DFT results

crystal & symmetry & case & method & result \\
\hline
Fe₂B & I4/mcm, #140 & Ti atom occupying a Fe lattice site (Ti_Fe), substituted fraction x = 1/16 & SOGGA & electronic DOS in a window of about ±0.4 eV centered on the Fermi energy 0.859 states/eV per atom; degree of spin polarisation around E_F -9.28 %; total magnetic moment per cell 22.88 μB; maximum site-projected spin moment 1.842 μB \\
LaY3Ni14 & R3m & - & DFT-PBEsol & electronic DOS in a window of about ±0.4 eV centered on the Fermi energy 1.009 states/eV per atom; degree of spin polarisation around E_F -15.15 %; maximum site-projected spin moment 0.293 μB; mixing enthalpy with respect to R3̄m Y₂Ni₇ and R3̄m La₂Ni₇ 8.125 meV atom⁻¹ \\